Simulation summary

Formula	System	Functional	Remark	Result
α-quartz SiO2(0001) with an initial geminal silanol density of 9.7 OH nm⁻², following HF adsorption at 0.7 nm⁻²	1.44 nm² cell	r2SCAN+rVV10	-	mean Bader charge per added hydrogen atom bonded to 1 O 0.59 e; d(H-O), mean for added H bonded to 1 O 0.960 angstrom
reorganized form of the bare monoclinic HfO2 (001) facet after removal of 5.7 O/nm² and addition of 2 F in place of each	1.05 nm² cell	r2SCAN+rVV10	-	mean Bader charge per added fluorine atom bonded to 2 Hf -0.75 e; d(F-Hf), mean for added F bonded to 2 Hf 2.095 angstrom
a rearranged form of amorphous Si3N4 with NH2 and NH, after replacing 2.6 NH2 per nm² by F	1.16 nm² cell	r2SCAN+rVV10	one patch of a glass that a learned potential made	mean Bader charge per added fluorine atom bonded to 1 Si -0.88 e; d(F-Si), mean for added F bonded to 1 Si 1.596 angstrom
H-terminated Si(111) (one H per top Si atom) with 2.6 H per nm² replaced by F	1.15 nm² cell	r2SCAN+rVV10	-	mean Bader charge per added fluorine atom bonded to 1 Si -0.88 e; d(F-Si), mean for added F bonded to 1 Si 1.615 angstrom
fluorinated rutile-phase TiO2(110) in a rearranged configuration with bridging and terminal fluorine, at an adsorbed HF loading of 3.5/nm²	1.15 nm² cell	r2SCAN+rVV10	a rebuilt layer, which a real surface needn't reach; sensitive to the slab's thickness	mean Bader charge per added fluorine atom bonded to 1 Ti -0.64 e; d(F-Ti), mean for added F bonded to 1 Ti 1.799 angstrom
initially bare monoclinic ZrO2(-111), after adsorbing 3.0 HCl per nm²	1.33 nm² cell	r2SCAN+rVV10	-	mean Bader charge per added chlorine atom bonded to 1 Zr -0.72 e; d(Cl-Zr), mean for added Cl bonded to 1 Zr 2.555 angstrom
initially bare Si0.5Ge0.5(100), with buckled dimers (p(2×2)), after adsorbing 0.8 HCl per nm²	1.23 nm² cell	r2SCAN+rVV10	one random arrangement of the alloy	mean Bader charge per added chlorine atom bonded to 1 Si -0.78 e; d(Cl-Si), mean for added Cl bonded to 1 Si 2.079 angstrom
structurally rearranged fluorine-bearing amorphous Al2O3 with 3.6 oxygen atoms per square nanometer each replaced by 2 F	1.11 nm² cell	r2SCAN+rVV10	a rebuilt layer, which a real surface needn't reach; one patch of a glass that a learned potential made	mean Bader charge per added fluorine atom bonded to 2 Al -0.90 e; d(F-Al), mean for added F bonded to 2 Al 1.829 angstrom
fluorinated cubic bixbyite In2O3(111), with 3.4 bridging F per nm², after replacing 1.1 O per nm² by 2 F each	1.78 nm² cell	r2SCAN+rVV10	-	mean Bader charge per added fluorine atom bonded to 2 In -0.77 e; d(F-In), mean for added F bonded to 2 In 2.147 angstrom
hydroxylated bixbyite Y2O3(111) (3.1 bridging OH/nm²) after adsorption of 3.1 HF/nm²	1.94 nm² cell	r2SCAN+rVV10	a rebuilt layer, which a real surface needn't reach	average Bader partial charge on added F with 4-fold Y coordination and at least one bonded Y more than 0.6 Å above it -0.84 e; mean bond length d_F–Y of an added F atom bound to 4 Y with at least one of them over 0.6 Å higher than itself 2.359 angstrom
initially bare Cu(111), after adsorbing 6.1 F per nm²	0.66 nm² cell	r2SCAN+rVV10	-	mean q_Bader of added F (fcc hollow, bonded to 3 Cu) -0.70 e; average F-Cu bond length for added F at an fcc hollow site bonded to 3 Cu 2.050 angstrom
AlN(10-10), with one NH2 on each top Al and one H on each top N, after adsorbing 1.1 HF per nm²	0.93 nm² cell	r2SCAN+rVV10	-	mean Bader charge per added hydrogen atom bonded to 1 N 0.36 e; d(H-N), mean for added H bonded to 1 N 1.013 angstrom
H/Al(100) with 3.1 H atoms nm⁻² adsorbed on the originally clean surface	1.27 nm² cell	r2SCAN+rVV10	-	mean Bader charge per added hydrogen atom bonded to 2 Al -0.85 e; d(H-Al), mean for added H bonded to 2 Al 1.754 angstrom
GaN(0001) with a mixed termination of 75% Ga–NH2 and 25% Ga–NH3, after F replaces 1.0 × 10¹⁴ NH2 per cm²	1.05 nm² cell	r2SCAN+rVV10	the polar slab has an unscreened field	mean Bader charge per added fluorine atom bonded to 1 Ga -0.80 e; d(F-Ga), mean for added F bonded to 1 Ga 1.851 angstrom
hydroxylated β-Ga2O3(010) (5.8 terminal and 5.8 bridging OH/nm²) after adsorption of 0.7 HF/nm²	1.37 nm² cell	r2SCAN+rVV10	-	mean Bader charge per added fluorine atom bonded to 1 Ga -0.78 e; d(F-Ga), mean for added F bonded to 1 Ga 1.839 angstrom
F/Mo(100) with 15.2 F atoms nm⁻² adsorbed on the originally clean surface	0.79 nm² cell	r2SCAN+rVV10	r2SCAN+rVV10's magnetism here may be an artefact	mean Bader charge per added fluorine atom bonded to 2 Mo -0.66 e; d(F-Mo), mean for added F bonded to 2 Mo 2.073 angstrom
(10-10) surface of wurtzite ZnO with 3.0 HF per nm² adsorbed on the bare surface	1.34 nm² cell	r2SCAN+rVV10	-	mean Bader charge per added hydrogen atom bonded to 1 O 0.66 e; d(H-O), mean for added H bonded to 1 O 1.005 angstrom